DFT results

Compound & System & Functional & Remark & C_Q (e²qQ/h) of ¹¹⁵In [MHz] & Quadrupolar asymmetry \\
\hline
reduced-density amorphous InGaZnO₄ (ρ = 4.75 g cm⁻³) & In atom (with a share of the trapped electrons; neighbours O at 2.19 and 2.44 Å; nearest metal Zn at 3.35 Å; 2.91 Å from the defect) at an O vacancy holding one H (charge -1; as H on metal; the missing O was bonded to 3 In; nearest metals In at 2.0 Å, In at 2.6 Å, In at 2.9 Å, Zn at 3.1 Å and In at 3.6 Å) & HSE06 on r²SCAN geometries & such values missed their lab check, which had only other elements; a learned potential made the glass; metals trap two of the electrons, and in HSE06 such forms are almost never as stable as charge +1 & -302 & 0.75 \\